- hexagonal La2O3 (P-3m1), Y-Si pair (Y_La–Si_La), charge 0, spin 1/2, about Cs symmetry, nucleus: La with 7 O at 2.37 to 2.75 Å, 7.0 Å from the atom with the most spin: PBEsol on HSE06 geometries (remark: this charge is never the stable one; the isotropic part lacks core polarization) ¹³⁹La Fermi contact hyperfine coupling 13.4 MHz, lanthanum-139 axial hyperfine parameter b (with A∥ = a + 2b) -0.33 MHz